First-principles data

HSE06 on r2SCAN geometries run on amorphous gallium zinc oxide with an atomic Ga:Zn ratio of 1:2, Zn atom (bonded to 4 O; 3.83 Å from the defect) at an O vacancy (charge 0; the missing O was bonded to 2 Ga and 1 Zn; nearest metals Ga at 1.5 Å, Ga at 1.6 Å, Zn at 2.0 Å, Zn at 2.7 Å and Zn at 3.6 Å) (remark: such values missed their lab check; a learned potential made the glass) finished: ⁶⁷Zn C_Q = -23.8 MHz
r2SCAN + T-matrix and Boltzmann transport run on C in Fd-3m, Er on C's site, charge -1, no free-carrier scattering, 1e20 defects/cm³ (remark: this method missed its lab check on dopants that give free carriers) finished: average phonon-defect relaxation rate 1/τ at 4 THz, mass mismatch only = 19 ns⁻¹, average phonon-defect relaxation rate 1/τ at 6 THz, mass mismatch only = 990 ns⁻¹, average phonon-defect relaxation rate 1/τ at 8 THz, mass mismatch only = 320 ns⁻¹, average phonon-defect relaxation rate 1/τ at 12 THz, mass mismatch only = 80 ns⁻¹, average phonon-defect relaxation rate 1/τ at 16 THz, mass mismatch only = 55 ns⁻¹, average phonon-defect relaxation rate 1/τ at 24 THz, mass mismatch only = 76 ns⁻¹